DFT results

Task: estimate the r²SCAN+U shifted to the HSE06 gap result for BaDyFe4O7 (P21) (remark: 4f levels left out).
Answer: theoretical absorption onset relative to the band gap 0.02 eV, lowest photon energy with direct absorption coefficient α_dir ≥ 10 μm⁻¹ 3.67 eV, coefficient of direct absorption for 589 nm light 0.00 per μm and theoretical maximum power conversion efficiency of a 0.5 μm thick solar cell from direct absorption 13.9 %

Q: What does hybrid DFT (HSE06) give for Sr₃Mn₂RhO₉ (No. 164)?
A: The largest unsigned sphere-projected magnetic moment among manganese sites is 2.58 Bohr magnetons and the largest unsigned sphere-projected magnetic moment among rhodium sites is 0.61 Bohr magnetons.

Q: What does r²SCAN+rVV10 give for TiBi (No. 129)?
A: The reflectance (λ = 450 nm) is 45 %, the reflectance (λ = 550 nm) is 46 %, the reflectance (λ = 633 nm) is 50 % and the reflectance (λ = 650 nm) is 50 %.

Task: estimate the DFT (r2SCAN) result for Sc₄CoAl₃ (No. 123).
Answer: L* 79, CIELAB a* -2, b* coordinate in CIELAB colour space 2 and C* 3

Q: What does r²SCAN+rVV10 give for In₄SnBr₆ (No. 128)?
A: The Sn–Br nearest-neighbor distance is 2.90 angstrom and the In–Br nearest-neighbor distance is 3.24 angstrom.

Q: What does DFT (r2SCAN) give for ScRuPtAl (Pmmm)?
A: The worst-axis ρ_0λ is 36.6 ×10⁻¹⁶ Ω m².

Task: estimate the hybrid DFT (HSE06) result for K2La(NO3)5·2H2O (Fdd2).
Answer: theoretical E_gap 5.62 eV

Task: estimate the DFT (r2SCAN) result for Y₅NbN₆ (No. 12).
Answer: volume-normalized absorption cross section of a small nanosphere in water (400–700 nm) 12 μm²/μm³ and volume-normalized absorption cross section of a small nanosphere in water (700–1350 nm) 25 μm²/μm³

Q: What does DFT (r2SCAN) give for Ti₆NbZn (No. 123)?
A: The volume-normalized absorption cross section of a small nanosphere in water (400–700 nm) is 15 μm²/μm³ and the volume-normalized absorption cross section of a small nanosphere in water (700–1350 nm) is 4.7 μm²/μm³.

Task: estimate the r²SCAN shifted to the HSE06 gap result for Tl₂Rh₂US₆ (No. 12).
Answer: refractive index n (λ → ∞) 3.27, high-frequency dielectric constant ε_∞ 10.7, index of refraction at 589 nm 3.33, zero-frequency electronic birefringence Δn(0) 0.220, double refraction for 589 nm light 0.420 and lowest photon energy with direct absorption coefficient α_dir ≥ 1 μm⁻¹ 1.36 eV

Task: estimate the DFT (r2SCAN) result for WIr₂Zn₂ (No. 65).
Answer: zz component of the W electric-field-gradient tensor in its principal axis system 4.57 ×10²¹ V/m², EFG asymmetry parameter η at the W site 0.12, zz component of the Zn electric-field-gradient tensor in its principal axis system -1.29 ×10²¹ V/m², EFG asymmetry parameter η at the Zn site 0.00, magnitude of C_Q(Zn) 3.79 MHz and highest Zn NQR frequency 1.14 MHz

Task: estimate the DFT (r2SCAN) result for BaYbZn₂Sn₂ (No. 164).
Answer: worst-axis ρ_0λ 75.0 ×10⁻¹⁶ Ω m²

Q: What does DFT (r2SCAN) give for La₅Ge₂Si (No. 140)?
A: The worst-axis ρ_0λ is 59.6 ×10⁻¹⁶ Ω m² and the transport spin polarization P_t is 16 %.

Task: estimate the r²SCAN+rVV10 result for BaSr(CN₂)I₂ (No. 8).
Answer: E_form -1.43 eV atom⁻¹

Task: estimate the DFT (r2SCAN) result for WPd₂Cu (No. 123).
Answer: E_form -0.03 eV atom⁻¹

Task: estimate the r²SCAN+rVV10 result for Lu2CCl2 (R-3m).
Answer: average Lu Bader charge 1.89 e, average C Bader charge -2.27 e and average Cl Bader charge -0.75 e